Calculated properties

We ran transition-state theory on optB88-vdW//r2SCAN+rVV10 (no better than guessing on published processes) on the initial uptake of tricarbonyl(trimethylenemethane)ruthenium after the inhibitor (dimethylamino)trimethylsilane (100 Pa; a full layer wherever it stays) on bare Ru(0001) versus AlN(0001), with NH2 on three in four of the top Al atoms and NH3 on the rest (precursor at 10 Pa) (remark: r2SCAN+rVV10 missed its lab check on sticking probabilities; first steps on ideal surfaces, not a film's selectivity; this approach missed its lab check on selectivity; uptake on AlN may be too low; uptake on Ru(0001) is rough) and found that its log10 uptake rate on Ru(0001) minus log10 uptake rate on AlN at 150 °C is 2.6, its log10 uptake rate on Ru(0001) minus log10 uptake rate on AlN at 250 °C is 1.8 and its log10 uptake rate on Ru(0001) minus log10 uptake rate on AlN at 350 °C is 1.2.